Calculated properties

PBEsol on r²SCAN geometries run on V₂N [P3̄1m], Zn_N defect, most stable of the symmetry-inequivalent sites, chemical-potential limits from the pure elements or the onset of spontaneous vacancies, other compounds neglected (remark: not checked against measurements) finished: solution energy of Zn under V-rich conditions, relative to bulk Zn = 4.05 eV, solution energy of Zn under N-rich conditions, relative to bulk Zn = 7.42 eV
HISS run on interstitial H near the interface of pseudomorphic Si on Si0.75Ge0.25(001), 4.1 Å into the Si0.75Ge0.25 from interface 1, bonded to 2 Si at charge +1, bonded to 1 Si at charge -1 (remark: one site in one model; the same calculation in HSE06 missed its lab check) finished: +1/-1 trap level above the Si₀.₇₅Ge₀.₂₅ valence band edge = 0.77 eV
r2SCAN run on Ti [P6₃/mmc], Cl–vacancy complex, relative to the vacancy-free host, Cl adjacent to 5 Ti, HCl as Cl source and H₂ as by-product (remark: not checked against measurements) finished: E_sol (no ZPE) = 1.50 eV, zero-point-corrected energy of solution ΔE_sol = 1.50 eV
TASK on r²SCAN geometries run on InAlP₂ (P-4m2) with 3.12% of the P sites occupied by Te (6.8×10²⁰ cm⁻³), atomically ordered alloy, neutral dopants on a regular lattice, r2SCAN cell of the dopant-free crystal, SOC off (remark: the same calculation in HSE06 missed its lab check; the band edge that is followed isn't the host's outermost in this method) finished: calculated electron-induced band gap change in the pristine host (jellium model, equal carrier density) = -0.033 eV
rev-vdW-DF2 run on BH₃ adsorbed on a (101̄5) ruthenium surface already carrying 1.8 acetylacetonate groups per square nanometer, 1.69 nm² cell, acac: acetylacetonate (remark: this method missed its lab check on clean surfaces) finished: binding energy to the surface (negative if bound) = -2.94 eV
HSE06 on r²SCAN geometries run on a-InGaZnO₄ (low density, 5.53 g/cc), O atom (neighbours Ga at 1.84 Å (which has 4 O), Ga at 1.85 Å (4 O), In at 2.17 Å (3 O); 2.86 Å from the defect) at an O vacancy holding one H (charge 0; as H on metal; the missing O was bonded to 4 In; nearest metals In at 2.2 Å, In at 2.3 Å, In at 2.6 Å, In at 2.7 Å and Ga at 3.6 Å) (remark: not checked against measurements; a learned potential made the glass; this form is never the stable one in HSE06) finished: A_iso(¹⁷O) = -112 MHz, smallest-magnitude principal value of the ¹⁷O hyperfine tensor = -100 MHz, intermediate-magnitude ¹⁷O A-tensor principal component = -101 MHz, ¹⁷O hyperfine coupling A_zz (largest-magnitude principal value) = -135 MHz
HSE06-D3(BJ)//r²SCAN+rVV10 run on (101)-oriented alpha-cristobalite SiO₂ with a silanol number of 4.9 OH/nm2 (all single silanols), reaction O-H* + Al(iBu)3 → O-Al(iBu)2* + isobutane (first ligand exchange), 1.63 nm² surface cell finished: calculated gap between the highest occupied and lowest unoccupied levels of the unreacted thin slab (surface states included) = 7.75 eV, pre-reaction HOMO level of the slab relative to E_vac = -9.20 eV, vacuum-aligned lowest empty level of the slab before the surface reaction = -1.44 eV, calculated energy gap of the thin slab including surface states at the reaction's saddle point = 5.60 eV, calculated final-state band gap E_g of the thin slab (with surface states, without any gas-phase product) = 5.39 eV, highest occupied level of the slab relative to the vacuum level after the reaction and removal of any gaseous product = -6.70 eV
optB88-vdW//rev-vdW-DF2 run on iridium (100) surface with adsorbed CH, 1.19 nm² surface supercell finished: E_form per adsorbate (mean, 0.8 nm⁻², reference states CH₄(g), H₂(g)) = 0.27 eV, E_form per adsorbate (mean, 3.4 nm⁻², reference states CH₄(g), H₂(g)) = 0.27 eV, E_form per adsorbate (mean, 5.0 nm⁻², reference states CH₄(g), H₂(g)) = 0.34 eV, E_form per adsorbate (mean, 6.7 nm⁻², reference states CH₄(g), H₂(g)) = 0.38 eV, E_form per adsorbate (mean, 7.6 nm⁻², reference states CH₄(g), H₂(g)) = 0.51 eV, E_form per adsorbate (mean, 8.4 nm⁻², reference states CH₄(g), H₂(g)) = 0.62 eV
r²SCAN+rVV10 run on amorphous Al₂O₃ with 7.2 OH groups per square nanometer, reaction O-H* + TiCl4 → O-TiCl3* + HCl (first ligand exchange), surface cell area 1.11 nm² (remark: one patch of a glass that a learned potential made; other bonds change too) finished: new Ti-O bond length in the product = 1.70 Å
DD-PBE0 on HSE06 geometries run on hexagonal La2O3 [P-3m1], Mn on La's site, charge 0, spin 2, about C1 symmetry, nucleus: La with 7 O at 2.34 to 2.98 Å, 3.91 Å from the atom with the most spin finished: ∫(ρ↑ − ρ↓) dV over the atom's Voronoi cell = 0.003 electrons
r²SCAN+rVV10//rev-vdW-DF2 run on elementary step Al(C₂H₅)(dmap)(ads) → Al(C₂H₅)(ads) + dmap(ads) on Ni₂Al₃(101̄1) with Al termination, dmap: 1-dimethylamino-2-propoxide (remark: this method puts whole depositions too far uphill) finished: ΔE_rxn (species adsorbed separately) = -0.19 eV
LAK on r²SCAN geometries run on amorphous oxide of Ga and Zn in the atomic ratio 1:2, O atom (bonded to 3 Zn at 1.86 to 1.91 Å), defect-free, melt-quenched sample 5 (remark: such values missed their lab check; a learned potential made the glass) finished: C_Q (e²qQ/h) of ¹⁷O = 4.28 MHz
LAK on r²SCAN geometries run on non-crystalline In–Ga–Zn oxide with [In]:[Ga]:[Zn] = 5:1:3, H atom (neighbours Zn at 1.66 Å (which has 3 O), In at 2.03 Å (5 O), In at 2.20 Å (5 O); nearest O at 2.76 and 2.79 Å) at an O vacancy holding one H (charge +1; as H on metal; the missing O was bonded to 2 In and 2 Zn; nearest metals Zn at 1.8 Å, In at 2.2 Å, In at 2.2 Å, Zn at 2.9 Å and Zn at 3.5 Å) (remark: such values missed their lab check, which had only other elements; a learned potential made the glass) finished: ²H quadrupole coupling C_Q (eQV_zz/h) = 0.052 MHz, quadrupolar asymmetry parameter η_Q = 0.67
r²SCAN+rVV10 run on β-Si₃N₄(0001) with NH₂ and NH coverages of 6.0 and 6.0 nm⁻², band of the less bonded N-H stretch of hydrogen-bonded NH2 bonded to Hf and Si (one mode per cell) at the reacting site before the step N-HfCl2(NH2)* + NH3 → N-HfCl(NH2)2* + HCl (earlier: HfCl4 binds at N-H and loses Cl as HCl, then NH3 replaces the grafted group's Cl with NH2, releasing HCl), 1.5 nm² supercell (remark: not checked against measurements) finished: infrared intensity per cell for polarization perpendicular to the surface = 11 km/mol
r2SCAN run on (V_As + Cl) near the interface of cation-terminated In₀.₅Ga₀.₅As(001) with overlying Al₂O₃, d = 2.0 Å into In₀.₅Ga₀.₅As, measured from interface 1 (Al₂O₃ on the upper, cation-terminated (001) face of In₀.₅Ga₀.₅As) (remark: one site in one model; one charge is only metastable; the same calculation in HSE06 missed its lab check) finished: +2/+1 trap level above the In₀.₅Ga₀.₅As valence band edge = 0.67 eV, +2/0 trap level above the In₀.₅Ga₀.₅As valence band edge = 0.38 eV
HSE06 on r²SCAN geometries run on amorphous oxide of In and Ga in the atomic ratio 1:2, O atom (neighbours Ga at 1.86 Å (which has 3 O), Ga at 1.86 Å (5 O), In at 2.17 Å (5 O); 2.96 Å from the defect) at an O vacancy with one H 2.5 Å away (charge 0; as H on metal; the missing O was bonded to 1 In and 3 Ga; the metals nearest to the vacant site are Ga at 1.8 Å, Ga at 2.0 Å, Ga at 2.3 Å, In at 2.6 Å and Ga at 3.2 Å) (remark: not checked against measurements; a learned potential made the glass; this form is never the stable one in HSE06) finished: A_iso(¹⁷O) = -40.6 MHz, smallest-magnitude principal value of the ¹⁷O hyperfine tensor = -33.6 MHz, intermediate-magnitude ¹⁷O A-tensor principal component = -33.8 MHz, ¹⁷O hyperfine coupling A_zz (largest-magnitude principal value) = -54.5 MHz